Calculated properties

crystal; symmetry; system; theory; vF (Fermi-surface average) [×10⁵ m/s]
Mg2Ir5B2As; #127; r²SCAN geometry; DFT (PBEsol); 6.08